Simulation summary

DFT-HSE06 run on C in Fd-3m, Ge on C's site next to S on C's site, charge -1, spin 1/2, about Cs symmetry, nucleus: C with 3 C at 1.50 Å and 1 S at 1.97 Å, with the most spin finished: ¹³C Fermi contact term a = 205 MHz, anisotropic ¹³C HFC A_aniso (A∥ = A_iso + 2A_aniso) = 37.9 MHz, atomic spin population (Voronoi partitioning) = 0.327 electrons, N_s↑ − N_s↓ in the atom's PAW sphere = 0.033 electrons, integrated p spin density inside the atomic PAW sphere = 0.207 electrons
DD-r2SCAN run on IGZO in P2/m, no. 10, vacancy–Hf defect pair (V_Ga–Hf_In), cation-ordered structure, In site coordinated by 6 O, average distance 2.19 Å, total magnetic moment 1 μB for q = +1 and 2 μB for q = 0, metastable configuration for q = +1 (remark: may be a broken-symmetry spin state; one charge is never the lowest (negative U)) finished: total mass-weighted distortion ΔQ (+1/0) = 3.19 amu^½ Å, max. atomic displacement, +1/0 = 0.15 angstrom
r2SCAN+rVV10 run on BPSG oxide with atomic ratios B/Si = 3/14 and P/Si = 2/14 (simulation cell Si₂₈B₆P₄O₇₅), reaction Si-O + HBr → Si-Br + H-O of one molecule with one Si-O bond, post-reaction structure for one scissile bond (1.62 Å, chosen for a low TS), attacked Si center bound to 4 O, leaving-group O to 2 Si at 137° to the scissile bond (remark: the glass is a bond-switching model) finished: QTAIM charge of the attacked Si center = 3.14 e, Bader charge of the leaving oxygen = -1.46 e, QTAIM charge of the molecule's Br atom = -0.67 e, net atomic charge of the transferred H from Bader analysis = 0.65 e
PBEsol on HSE06 geometries run on wurtzite GaN in P63mc, As on N's site next to Mn on Ga's site, charge +1, spin 3/2, about Cs symmetry, nucleus: N with 1 Mn at 1.90 Å and 3 Ga at 1.98 Å, 1.9 Å from the atom with the most spin finished: isotropic ¹⁴N hfcc = -2.45 MHz, ¹⁴N dipolar HFCC A_dip (A∥ = A_iso + 2A_dip) = -1.52 MHz, ¹⁴N quadrupole coupling constant e²qQ/h = 0.73 MHz, atomic spin population (Voronoi partitioning) = 0.008 electrons
PBEsol on r2SCAN geometries run on titanium trialuminide in I4/mmm, no. 139, vacancy-assisted Re migration, starting pair Re_Al–V_Al, lowest pair with Re at Ti's site, elemental or spontaneous-vacancy rich limits, no competing compounds (remark: the same calculation in r2SCAN missed its lab check; diffusion in real samples may be far faster) finished: Ti-rich activation energy for diffusion via equilibrium vacancies = 2.75 eV, Al-rich activation energy for diffusion via equilibrium vacancies = 3.29 eV
r2SCAN+rVV10 run on (1̄11) surface of HfF₄, reaction Hf* + 4 F* + 4 Sn(acac)2(g) → Hf vacancy + Hf(acac)4(g) + 4 SnF(acac)(g) at a top Hf atom (originally bonded to 6 F), 1.78 nm² surface cell (remark: this method missed its lab check on which materials etch) finished: overall ΔE per removed atom = 2.00 eV
r2SCAN+rVV10//rev-vdW-DF2 run on SiH₃SiH₂SiH₂ on C₆H₆-covered C54 TiSi₂(111) (Si-terminated, initially 1.7 C₆H₆/nm²), surface cell area 1.82 nm² (remark: the same calculation in rev-vdW-DF2 missed its lab check on clean surfaces; an adsorbed state may be short-lived; the clean surface's cell may differ in width) finished: adsorption energy penalty vs. the clean surface (positive = weaker binding) = -0.14 eV
TASK on r2SCAN geometries run on Zn₂SnO₄ (P₄₁₂₂) doped to 1.5×10²¹ cm⁻³ with Zr on the Zn sublattice (6.25% of sites), ordered array of neutral impurities, 6 nearest-neighbor O, pure host's r2SCAN lattice, local symmetry 2, spin-orbit coupling neglected (remark: not checked against measurements; another form is close in energy, and other methods may prefer it) finished: Fermi energy E_F above the conduction-band minimum (CBM) = 1.706 eV